Computed values

Compound	Space group	System	Method	Remark	Result
orthorhombic Sr<sub>3</sub>SnGe<sub>2</sub>F<sub>18</sub>	#71	-	mBEEF	doubtful: it includes the strain energy of another functional's geometry	ΔE<sub>mix</sub> vs. Fm-3m SrSnF<sub>6</sub> and Fm-3m SrGeF<sub>6</sub> 4.292 meV/atom
V2IrC	-	(11-20) film, about 7 Å thick (on the ordered crystal's own axes)	HSE06 hybrid DFT	-	vacuum work function 4.1 eV
rhombohedral Rb<sub>2</sub>AuCl(10-10) slab	#166	6.8 Å thick	HSE06 hybrid DFT	-	calculated E<sub>g</sub>^dir 1.848 eV
Ti2Ag3	P4/nmm	(100) surface, 10.0 Å film	r2SCAN meta-GGA	-	net spin moment 0.4 μB per atom
LiH2N	-	Ni substituting for Li in a sheet, 8.33% Ni	DFT (PBEsol)	doubtful	CBM depth below vacuum 2.7 eV
orthorhombic Ca<sub>2</sub>ZnO<sub>3</sub>	#36	-	GW (G0W0 from r2SCAN)	-	calculated largest spacing between adjacent energy levels near the Fermi level 4.165 eV; calculated E<sub>LUMO</sub> − E<sub>HOMO</sub> 4.165 eV
ZrTi2In5	I4/mmm	(100) surface, 6.4 Å film	r2SCAN meta-GGA	-	surface energy σ 1.3 J/m2
hexagonal ZrOsAs(10-10) slab	#189	22.7 Å thick	DFT (PBEsol)	-	surface energy σ 2.3 J/m2